Computed values

[r²SCAN] OsBe2 (Pnma): density = 12.01 g/cm³, energy above competing phases = 54 meV/atom, cohesive energy = 5.52 eV/atom, states at Fermi level = 0.28 per eV per atom